Calculated properties

PuAg3Br7 (Cm, #8) | r²SCAN+U | ⟨V_Bader⟩(Ag): 24.2 Å³ | ⟨V_Bader⟩(Pu): 19.5 Å³ | ⟨V_Bader⟩(Br): 37.5 Å³
NaYbNiWO6 (P21) | r²SCAN+U | ⟨V_Bader⟩(Na): 7.8 Å³ | ⟨V_Bader⟩(Yb): 11.7 Å³ | ⟨V_Bader⟩(Ni): 8.8 Å³ | ⟨V_Bader⟩(W): 8.6 Å³ | ⟨V_Bader⟩(O): 12.5 Å³
KNa2PuCl6 (R3) | r²SCAN+U | ⟨V_Bader⟩(K): 21.6 Å³ | ⟨V_Bader⟩(Na): 9.5 Å³ | ⟨V_Bader⟩(Pu): 21.0 Å³ | ⟨V_Bader⟩(Cl): 36.8 Å³
NpSbBr6 (C2, #5) | r²SCAN+rVV10 | ⟨V_Bader⟩(Np): 22.0 Å³ | ⟨V_Bader⟩(Sb): 20.2 Å³ | ⟨V_Bader⟩(Br): 39.5 Å³
chi-phase Re24Zr5 | r2SCAN | ⟨V_Bader⟩(Zr): 12.2 Å³ | ⟨V_Bader⟩(Re): 16.7 Å³
Pd2LaBa (P2_1/m, #11) | r2SCAN | ⟨V_Bader⟩(Ba): 29.1 Å³ | ⟨V_Bader⟩(La): 23.8 Å³ | ⟨V_Bader⟩(Pd): 30.0 Å³
Bi6La5Ba (C2/m, #12) | r²SCAN+rVV10 | ⟨V_Bader⟩(Ba): 28.6 Å³ | ⟨V_Bader⟩(La): 25.7 Å³ | ⟨V_Bader⟩(Bi): 49.0 Å³
InIr2Ti6 (C2/m, #12) | r2SCAN | ⟨V_Bader⟩(Ti): 12.5 Å³ | ⟨V_Bader⟩(Ir): 24.1 Å³ | ⟨V_Bader⟩(In): 23.0 Å³
Pd3NiCa2Ge4 (P-4m2, #115) | r2SCAN | ⟨V_Bader⟩(Ca): 13.8 Å³ | ⟨V_Bader⟩(Ni): 15.6 Å³ | ⟨V_Bader⟩(Pd): 21.5 Å³ | ⟨V_Bader⟩(Ge): 18.7 Å³
CsCrSnS4 (Pm) | r²SCAN+rVV10 | ⟨V_Bader⟩(Cs): 36.6 Å³ | ⟨V_Bader⟩(Cr): 9.9 Å³ | ⟨V_Bader⟩(Sn): 14.3 Å³ | ⟨V_Bader⟩(S): 28.3 Å³
C5H8NO3PS (P2_1/c, #14) | r²SCAN+rVV10 | ⟨V_Bader⟩(C): 10.7 Å³ | ⟨V_Bader⟩(H): 4.2 Å³ | ⟨V_Bader⟩(P): 4.5 Å³ | ⟨V_Bader⟩(O): 16.9 Å³ | ⟨V_Bader⟩(N): 12.8 Å³ | ⟨V_Bader⟩(S): 34.3 Å³
Sc2Pd9Zn (P4/mmm) | r2SCAN | ⟨V_Bader⟩(Sc): 9.8 Å³ | ⟨V_Bader⟩(Pd): 17.0 Å³ | ⟨V_Bader⟩(Zn): 11.5 Å³